Computed values

Q: What does r2SCAN+SOC give for Ir2Y (P6_3/mmc, hexagonal)?
A: The N(E) within ~0.4 eV of EF is 0.600 states/eV per atom.

Task: estimate the SOGGA result for a neutral Pt-on-Co antisite defect in Pt2CoFe5 (I4/mmm, tetragonal) (32-atom cell).
Answer: N(E) within ~0.4 eV of EF 1.135 states/eV per atom, DOS spin polarization near EF -25.23 %, total spin moment ms of the cell 60.13 μ_B and maximum local spin moment 2.647 μ_B

Task: estimate the PBEsol result for Ta3Zr2C5 (R-3m, rhombohedral).
Answer: N(E) within ~0.4 eV of EF 0.281 states/eV per atom, modulus of rigidity (Hill average) 211.6 GPa, polycrystalline Young's modulus (Hill) 513.9 GPa, second-order elastic constant C11 568.4 GPa, second-order elastic constant C12 148.7 GPa and second-order elastic constant C13 180.6 GPa

Task: estimate the r2SCAN+rVV10 result for ScHfAg4 (P4/mmm).
Answer: N(E) within ~0.4 eV of EF 0.379 states/eV per atom